{"formula": "La3Ru2Zn9", "sg": "Immm", "xc": "r2SCAN", "bulk modulus B [GPa]": 73}